Simulation summary

[DFT-LDA] NbRhSi [F-43m, #216]: directional harmonic mean hole mass ⟨1/mh*⟩⁻¹ = 0.376 m0, Voigt–Reuss–Hill shear modulus = 84.21 GPa, polycrystalline Young's modulus (Hill) = 223.1 GPa, elastic stiffness constant C11 = 295.3 GPa, elastic stiffness constant C12 = 170.4 GPa
[mBJ] Hf2SnGeO8 [Cmm2]: directional harmonic mean hole mass ⟨1/mh*⟩⁻¹ = 2.232 m0
[GGA-PBEsol] CsY2TlSe4 [P-6m2, #187]: directional harmonic mean hole mass ⟨1/mh*⟩⁻¹ = 0.554 m0, Voigt–Reuss–Hill shear modulus = 23.36 GPa, polycrystalline Young's modulus (Hill) = 58.99 GPa, elastic stiffness constant C11 = 69.14 GPa, elastic stiffness constant C12 = 25.36 GPa
[DFT-LDA] CuAl2Se3Br [Cm] (remark: doubtful): directional harmonic mean hole mass ⟨1/mh*⟩⁻¹ = 0.803 m0
[vdW-DF-cx] HfSn2GeO8 [Cmm2]: directional harmonic mean hole mass ⟨1/mh*⟩⁻¹ = 1.594 m0
[r²SCAN+D3(BJ)] Y2OS2 [Ibam, #72]: directional harmonic mean hole mass ⟨1/mh*⟩⁻¹ = 0.502 m0
[GGA-PBEsol] YInO3 [Cm, #8] (remark: doubtful): directional harmonic mean hole mass ⟨1/mh*⟩⁻¹ = 3.811 m0
[GGA-PBEsol] RbNaMg2Sb2 [P4mm, #99] (remark: doubtful): directional harmonic mean hole mass ⟨1/mh*⟩⁻¹ = 0.489 m0